Computed values

a single Pt adatom at a B step (with a triangular microfacet) of Ir(111) by transition-state theory on r2SCAN+rVV10 (remark: this method missed its lab check on barriers; the program warned about an electronic state) -> rate per path of descending the step by a hop (25 °C) 35000 s⁻¹, rate per path of descending the step by a hop (100 °C) 1.2e+06 s⁻¹, rate per path of descending the step by a hop (250 °C) 6.7e+07 s⁻¹, rate per path of descending the step by a hop (400 °C) 6.2e+08 s⁻¹
single aluminum adatom at the B-type step edge, with its triangular microfacet, on rhodium (111) by transition-state theory on r2SCAN+rVV10 with PBEsol's prefactor (remark: this method missed its lab check on barriers; the slab's magnetism may be an artefact) -> rate per path of descending the step by a hop (25 °C) 470 s⁻¹, rate per path of descending the step by a hop (100 °C) 47000 s⁻¹, rate per path of descending the step by a hop (250 °C) 8.9e+06 s⁻¹, rate per path of descending the step by a hop (400 °C) 1.6e+08 s⁻¹